Calculated properties

Within r²SCAN, rhombohedral Cu9 Mg2 Zr1 (No. 166) is found to have a mean Bader basin volume V_Bader of Mg of 6.1 Å3, a mean Bader basin volume V_Bader of Zr of 15.3 Å3 and a mean Bader basin volume V_Bader of Cu of 15.3 Å3.